Computed values

compound, symmetry, system, theory, result
orthorhombic Zr2MoO4(PO4)2, "Pbcn, #60", -, HSE06 hybrid DFT, theoretical VBM–CBM gap 4.83 eV
B33 HfPt, Cmcm, (110) surface, r2SCAN meta-GGA, γ_surf 1.98 J m-2